DFT results

Q: What does r2SCAN ΔSCF on r2SCAN+rVV10 geometries give for a surface O atom (bonded to 5 Al; 2.2 Å below the adsorbate-free surface's top heavy atom; one of 2 alike) beside reacted ZrCp(NMe2)3 (split into C6H18N3Zr (on Al and O) and C5H5 (on Al)) on clean α-Al$_{2}$O$_{3}$(0001) surface (coverage 0.73 per nm²) (remark: its lab check passed, but had no case like this; other products may be lower)?
A: The core-level O 1s binding energy (from the vacuum level of the adsorbate-free surface, calibrated to one measured line) is 535.62 eV, the core-level O 1s binding-energy shift (relative to the substrate's own line) is 0.28 eV, the initial-state part of the O 1s shift (relative to the substrate's own line) is 0.37 eV and the final-state (screening) part of the O 1s shift (relative to the substrate's own line) is -0.09 eV.

Q: What does PBEsol ΔSCF on r2SCAN+rVV10 geometries give for an O atom (in HO2; bonded to H and O, and to Zr of the surface; donating an H bond to O) of reacted H2O2 (split into HO2 (on Zr) and H (on O)) on hydroxylated monoclinic ZrO$_{2}$($\bar{1}$11) surface (4.5 bridging OH/nm²) (coverage 0.75 per nm²) (remark: its lab check passed, but had no case like this; other products may be lower; less sure, as electrons probably drifted into a level that the hole pulls down)?
A: The core-level O 1s binding energy (from the vacuum level of the adsorbate-free surface, calibrated to one measured line) is 538.02 eV and the core-level O 1s binding-energy shift (relative to the substrate's own line) is 3.19 eV.

Task: estimate the r2SCAN ΔSCF on r2SCAN+rVV10 geometries result for an O atom (in C5HF6O2; bonded to C, and to 3 Mo of the surface; one of 2 alike) of reacted hexafluoroacetylacetone (enol) (split into C5HF6O2 (on Mo) and H (on O)) on Mo(110), with half a layer of O in threefold hollows (2×1) (coverage 0.89 per nm²) (remark: its lab check passed, but had no case like this; other products may be lower).
Answer: core-level O 1s binding energy (from the Fermi level, calibrated to one measured line) 532.08 eV

Q: What does r2SCAN ΔSCF on r2SCAN+rVV10 geometries give for a surface O atom (bonded to 2 Ru, and to Mo of the adsorbate; 0.4 Å above the adsorbate-free surface's top heavy atom) beside reacted MoO2Cl2 (split into ClMoO2 (on O and Ru) and Cl (on Ru)) on Ru(0001), with a quarter layer of O in hcp hollows (2×2) (coverage 0.99 per nm²) (remark: its lab check passed, but had no case like this; other products may be lower)?
A: The core-level O 1s binding energy (from the Fermi level, calibrated to one measured line) is 530.21 eV.

Q: What does r2SCAN ΔSCF on r2SCAN+rVV10 geometries give for a surface O atom (bonded to Si, and to Si of the adsorbate; 0.3 Å below the adsorbate-free surface's top heavy atom) beside reacted Si(OEt)4 (split into C6H15O3Si (on O) and C2H5O (on Si)) on dried amorphous SiO2, with strained, exposed Si and 1.4 free OH per nm² (coverage 0.69 per nm²) (remark: its lab check passed, but had no case like this; one small patch, and a learned potential made the glass; the surface is metastable, as it has a lower form; other products may be lower)?
A: The core-level O 1s binding energy (from the vacuum level of the adsorbate-free surface, calibrated to one measured line) is 537.99 eV, the core-level O 1s binding-energy shift (relative to the substrate's own line) is -0.18 eV, the initial-state part of the O 1s shift (relative to the substrate's own line) is 0.01 eV and the final-state (screening) part of the O 1s shift (relative to the substrate's own line) is -0.19 eV.

Q: What does HSE06 ΔSCF on r2SCAN+rVV10 geometries give for a surface O atom (bonded to 2 Hf, and to C of the adsorbate; 0.7 Å below the adsorbate-free surface's top heavy atom) beside intact adsorbed W(CO)6 on hydroxylated monoclinic HfO$_{2}$ ($\bar{1}$11) facet with 2.3 terminal OH and 2.3 μ-OH groups per nm² (coverage 0.76 per nm²) (remark: its lab check passed, but had no case like this; a bond of the surface opens)?
A: The core-level O 1s binding energy (from the vacuum level of the adsorbate-free surface, calibrated to one measured line) is 536.70 eV and the core-level O 1s binding-energy shift (relative to the substrate's own line) is 1.51 eV.

Q: What does r2SCAN ΔSCF on r2SCAN+rVV10 geometries give for an O atom (bonded to N, and to Al of the surface) of intact adsorbed N2O on clean (110)-oriented NiAl surface (coverage 1.08 per nm²) (remark: its lab check passed, but had no case like this; at best metastable, as a reacted form is lower)?
A: The core-level O 1s binding energy (from the Fermi level, calibrated to one measured line) is 530.50 eV.

Q: What does RPBE ΔSCF on r2SCAN+rVV10 geometries give for an O atom (bonded to Si and Ti of the surface; one of 2 alike) of reacted O3 (split into 3 × O (on Si and Ti)) on bare C54-TiSi2(001) (coverage 0.64 per nm²) (remark: its lab check passed, but had no case like this; the thin slab distorts; the surface is metastable, as it has a lower form; other products may be lower)?
A: The core-level O 1s binding energy (from the Fermi level, calibrated to one measured line) is 530.17 eV.

Q: What does PBEsol ΔSCF on r2SCAN+rVV10 geometries give for an O atom (bonded to H and C; donating an H bond to O) of intact adsorbed acetic acid on pristine am-InGaZnO$_{4}$ surface (coverage 0.86 per nm²) (remark: its lab check passed, but had no case like this; one small patch, and a learned potential made the glass; at best metastable, as a reacted form is lower)?
A: The core-level O 1s binding energy (from the vacuum level of the adsorbate-free surface, calibrated to one measured line) is 538.57 eV and the core-level O 1s binding-energy shift (relative to the substrate's own line) is 2.48 eV.

Q: What does RPBE ΔSCF on r2SCAN+rVV10 geometries give for an O atom (bonded to C, and to Si of the surface; O-C 1.36 Å, O-surface Si 1.71 Å) of intact adsorbed Mo(CO)6 on pristine NiSi(010) in the Pnma setting with b as the smallest lattice parameter (coverage 0.89 per nm²) (remark: its lab check passed, but had no case like this; the thin slab distorts; the surface is metastable, as it has a lower form; at best metastable, as a reacted form is lower; a bond of the surface opens)?
A: The core-level O 1s binding energy (from the Fermi level, calibrated to one measured line) is 531.40 eV.

Q: What does HSE06 ΔSCF on r2SCAN+rVV10 geometries give for a surface O atom (bonded to 3 Y; 0.3 Å below the surface's top heavy atom) of bixbyite-type Y$_{2}$O$_{3}$(111) fluorinated to 9.3 F atoms/nm² (remark: its lab check passed, but had no case like this; one of several forms of this termination)?
A: The core-level O 1s binding energy (from the vacuum level, calibrated to one measured line) is 533.69 eV and the core-level O 1s binding-energy shift (relative to the substrate's own line) is -0.10 eV.

Task: estimate the PBEsol ΔSCF on r2SCAN+rVV10 geometries result for an O atom (bonded to C, and to Ru of the surface; O-C 1.18 Å, O-surface Ru 2.39 Å) of intact adsorbed W(CO)6 on clean (110)-oriented RuAl surface (coverage 1.00 per nm²) (remark: its lab check passed, but had no case like this; at best metastable, as a reacted form is lower).
Answer: core-level O 1s binding energy (from the Fermi level, calibrated to one measured line) 532.23 eV

Q: What does PBEsol ΔSCF on r2SCAN geometries give for an O atom (bonded to 3 Ti at 2.10 to 2.40 Å and 2 Zr at 2.17 to 2.32 Å; 2.9 Å from the defect's centre; 1.5 Å outside the electrode's outer plane that the polarization points away from) at F on O's site (1.3 Å outside the electrode's outer plane that the polarization points away from) in a stack of orthorhombic Hf$_{0.5}$Zr$_{0.5}$O$_{2}$ thin film between (111)-oriented TiN electrodes, with 5.6 additional oxygen atoms per square nanometer (remark: atoms' shifts narrowly missed their lab check; one small model of the interface; the oxide has a head-to-head domain wall; the oxide's binding energies are probably too high)?
A: The core-level O 1s binding energy (from the Fermi level, calibrated to one measured line) is 531.47 eV.

Q: What does HSE06 ΔSCF on r2SCAN+rVV10 geometries give for a surface O atom (bonded to H and 2 Zn; donating an H bond to O; 0.2 Å above the adsorbate-free surface's top heavy atom; one of 2 alike) beside the adsorbed product of the step O-ZnEt* + H2O → O-Zn(OH)* + C2H6 (earlier: ZnEt2 binds at O-H and loses Et as C2H6) on hydroxylated w-ZnO(0001) with a bridging OH coverage of 5.6 nm⁻² (coverage 0.92 per nm²) (remark: its lab check passed, but had no case like this; the slab has an unscreened polarization field; the slab's own field lowers the top's lines by roughly 0.2 eV against the substrate's; the product may have lower forms)?
A: The core-level O 1s binding energy (from the vacuum level of the adsorbate-free surface, calibrated to one measured line) is 533.90 eV and the core-level O 1s binding-energy shift (relative to the substrate's own line) is 0.78 eV.

Task: estimate the RPBE ΔSCF on r2SCAN+rVV10 geometries result for an O atom (bonded to V) of gaseous trichlorooxovanadium (VOCl3) (isolated molecule) (remark: its lab check passed, but lacked some of these elements).
Answer: core-level O 1s binding energy (from the vacuum level, calibrated to one measured line) 538.32 eV and core-level O 1s binding-energy shift (relative to O bonded to 2 H in gaseous H2O) -1.58 eV

Q: What does r2SCAN ΔSCF on r2SCAN+rVV10 geometries give for an O atom (bonded to 2 H, and to Mg of the surface; donating an H bond to O) of intact adsorbed H2O on bare MgO(100) (coverage 0.71 per nm²)?
A: The core-level O 1s binding energy (from the vacuum level of the adsorbate-free surface, calibrated to one measured line) is 537.91 eV, the core-level O 1s binding-energy shift (relative to the substrate's own line) is 4.04 eV, the initial-state part of the O 1s shift (relative to the substrate's own line) is 2.55 eV and the final-state (screening) part of the O 1s shift (relative to the substrate's own line) is 1.49 eV.

Q: What does PBEsol ΔSCF on r2SCAN+rVV10 geometries give for a surface O atom (bonded to H and 2 La, and to Mo of the adsorbate; donating an H bond to O; 0.3 Å below the adsorbate-free surface's top heavy atom) beside the adsorbed product of the step O-H* + MoO2Cl2 → O-MoO2Cl* + HCl on (0001) face of hexagonal-phase La$_{2}$O$_{3}$ after hydroxylation, with OH at an areal density of 10.0 nm⁻² (coverage 0.83 per nm²) (remark: its lab check passed, but had no case like this; one of several forms of this termination; the surface is metastable, as it has a lower form; the product may have lower forms; a little less sure, as it converged slowly)?
A: The core-level O 1s binding energy (from the vacuum level of the adsorbate-free surface, calibrated to one measured line) is 535.25 eV.